a Si vacancy near the interface of SiO2 on 4H-SiC(1-100), 0.2 Å into the 4H-SiC from interface 2, at a site bonded to 3 C + 1 O by HSE06 hybrid DFT (remark: one site in one model; this method missed its lab check) -> C-13 A_iso for the atom with the most unpaired spin in the -3 charge state 114.5 MHz